First-principles data

In7Bi3 (space group Cmmm); r2SCAN+rVV10; ΔHf 0.04 eV/atom
YBeF5 (space group C2/c); DFT (r2SCAN); ΔHf -3.99 eV/atom
SrY2CrN4 (space group Cmcm, #63); DFT (r2SCAN); ΔHf -1.40 eV/atom
CsHgInI4 (space group P21/m, #11); r2SCAN+rVV10; ΔHf -0.85 eV/atom
VSi2O6 (space group C2/c); r2SCAN+U; ΔHf -2.84 eV/atom
Ti5VIr2 (space group P-4m2, #115); DFT (r2SCAN); ΔHf -0.60 eV/atom
KTl2NpF8 (space group I-4m2, #119); r2SCAN+U; ΔHf -2.96 eV/atom
Gd2Ni12As7 (space group P-6, #174); DFT (r2SCAN); ΔHf -0.55 eV/atom